Simulation summary

According to r2SCANh, CdI2-type S2Si (P-3m1) (strained +4.5% in shear between [0001] and [11-20]) has a calculated energy gap of 2.25 eV. At the SevenNet-0 (machine-learned potential) level, Ti4PbSn (P-6m2) (remark: without LO-TO splitting) shows an ω_max(Γ) of 213 cm⁻¹. At the r2SCAN+D3(BJ) level, C4H20B4Cl2N2O6 (P-1) (under 1 GPa) shows a volume per atom of 8.6 A^3/atom. According to r2SCAN, CuGe2MnSr (I-4m2) ([001] axis strained uniaxially by +2%) has a net magnetization of 0.80 μ_B/atom. At the GFN1-xTB (tight binding) level, Ag7Cu (Fm-3m) ((100) plane strained biaxially by +2%, remaining dimensions unchanged) shows a strain energy of 9.947 meV per atom and an average in-plane stress (σ_xx + σ_yy)/2 (tensile > 0) of 4.111 GPa. At the BEEF-vdW level, Pt2ReSSe5 (P3m1) (remark: doubtful: it relaxed to a cell whose proportions differ from the given one's by over 8%) shows a net magnetization of 0.11 μ_B/atom. According to PBEsol, B2Hf3N (P-3m1) ([0001] axis strained uniaxially by +2.4%) has a volume per atom of 13.0 A^3/atom. According to r2SCAN, Ba2AuCuP2 (P-6m2) (at 6 GPa) has a DOS within ~0.2 eV of E_F of 0.136 states/eV per atom. At the PBE0 level, S2Sb (C2/m) shows a calculated energy gap of 2.08 eV. At the r2SCAN level, In3LaPd2RhY2 (Amm2) shows a reflectance at 589 nm of 46.13 %, a n(589 nm) of 2.874, an extinction coefficient k at 589 nm of 2.516, a n(193 nm) of 1.174 and an extinction coefficient k at 193 nm of 1.779. At the r2SCAN level, Ti5ZnGa2 (I4/mmm) shows a volume per atom of 15.8 A^3/atom. According to PBEsol, HfMn2S8Zr2 (C2/m) has a volume per atom of 20.2 A^3/atom. According to r2SCAN, Ti5Cd2 (C2/m) has a formation energy from the elements of 0.05 eV atom⁻¹. In experiments on CoPS (pyrite-type derivative, tetragonal), the band gap is 0.4 eV (298 K). At the HSE06 level, CoPS (Pmn21) shows a calculated energy gap of 1.13 eV. According to PBEsol, AlCr2O6Y (R3) (R3-type order, 12% pairs of dissimilar atoms) (remark: not the ground state) has a largest on-site spin moment of 2.545 μB and a relative energy taking the R3 atomic ordering with 100% unlike-species pairs as zero of -0.070 meV per atom. At the r2SCAN level, Mn8Ge (I4/mmm) (+1.6% biaxial strain in the (001) plane) shows a volume per atom of 10.9 A^3/atom.